{"formula": "porous organosilica glass (SiCOH) with Me/Si = 2/3 (simulation cell: Si27C18O45H54)", "case": "reaction Si-CH3 + H2S → Si-SH + CH4 of one molecule with one Si-CH3 bond, at one 1.84 Å Si–C linkage selected for a low-energy final state, target Si bonded to 3 O and 1 C, leaving C to 3 H and 1 Si, with Si–C–X angles of 109°, 111° and 113°", "xc": "transition-state theory on r2SCAN+rVV10", "remark": "not checked against measurements; the glass is a bond-switching model; may be several orders of magnitude too high; no tunnelling or back reaction", "common logarithm of the rate constant in s⁻¹ at T = 25 °C, given a molecule neighboring the bond": -35.8, "decadic logarithm of the rate in s⁻¹, normalised per bond, with the dissolved molecules in equilibrium with 1 bar of gas at 25 °C": -37.6}
{"formula": "hydroxylated bixbyite In2O3(111) surface with 3.4 bridging OH groups per nm²", "case": "C atom (in CH4InO; bonded to 3 H and In) of the adsorbed product of the step O-InMe2* + H2O → O-InMe(OH)* + CH4 (earlier: InMe3 binds at O-H and loses Me as CH4), adsorption density 0.56 nm⁻²", "xc": "PBEsol ΔSCF on r2SCAN+rVV10 geometries", "remark": "its lab check passed, but had no case like this; the product may have lower forms", "binding energy Eb of the carbon 1s level with respect to the vacuum level of the surface without adsorbates (calibrated to one measured line) [eV]": 288.81}
{"formula": "otherwise H-covered Ge(001)-2×1", "case": "reaction SiH2Cl* + H* → SiH2* + HCl(g) (elimination from an adsorbed fragment; the group's Cl leaves with the other site's H) at the two atoms of one dimer (Ge-SiH2Cl and Ge-H), 2.56 nm² cell", "xc": "ωB97M-V//r2SCAN+rVV10", "remark": "not checked against measurements", "ΔE_rxn (separated products, best site found) [eV]": 2.16}
{"formula": "Sb on Si's site near the interface of SiO2 on Si(001) (model 3)", "case": "z = 1.2 Å into a-SiO2 (z = 0 at interface 2), bonding neighbors: 4 O", "xc": "hybrid DFT (HSE06)", "remark": "one site in one model", "net magnetic moment (spin only) in charge state 0 [μB]": 1, "d(Sb–O), shortest bond of the Sb atom, q = 0 [Å]": 1.917, "q_IAO(Sb), charge state 0 [e]": 1.55, "largest atomic Hirshfeld spin population, on Si, charge state 0 [μB]": 0.43}